First-principles data

| crystal | symmetry | system | theory | result |
|---|---|---|---|---|
| ordered Hf0.5Ti0.5Ir3 | Fm-3m, no. 225 | - | DFT (PBEsol) | density of states within about 0.2 eV of the Fermi level 0.730 states/eV per atom |
| PdFe3Mn | I4mm, no. 107 | - | r2SCAN meta-GGA | density of states within about 0.2 eV of the Fermi level 0.507 states/eV per atom; spin polarisation near the Fermi level -50.01 %; largest spin moment on one atom 3.761 μB |
| MgPt4PdSb | P4/mmm | +0.75% biaxial strain in the (001) plane | DFT (PBEsol) | density of states within about 0.2 eV of the Fermi level 0.383 states/eV per atom; energy relative to the unstrained cell 0.861 meV/atom; mean in-plane stress, positive in tension 1.529 GPa |
| CuMoNb2 | P4/mmm, no. 123 | - | r2SCAN meta-GGA | density of states within about 0.2 eV of the Fermi level 0.800 states/eV per atom; mean Fermi velocity 3.513 10⁵ m/s; shear modulus (Hill average) 66.17 GPa; Young's modulus (Hill average) 178.3 GPa; elastic constant C11 308.7 GPa; elastic constant C12 160.0 GPa |
| AlAu2Li | Fm-3m, no. 225 | - | r2SCAN meta-GGA | density of states within about 0.2 eV of the Fermi level 0.237 states/eV per atom; mean Fermi velocity 13.46 10⁵ m/s |
| Pt3Se4 | R-3m | - | r²SCAN+rVV10 | density of states within about 0.2 eV of the Fermi level 0.308 states/eV per atom |
| ordered Hf0.5Ti2.5Ga2 | P4/m, no. 83 | in the unit cell of HfTi5Si4 | r2SCAN meta-GGA | density of states within about 0.2 eV of the Fermi level 1.161 states/eV per atom |
| TaZr4N4 | I4/m, no. 87 | +3% (001) biaxial strain, out-of-plane dimension fixed | DFT (PBEsol) | density of states within about 0.2 eV of the Fermi level 0.370 states/eV per atom; energy relative to the unstrained cell 41.50 meV/atom; mean in-plane stress, positive in tension 16.26 GPa |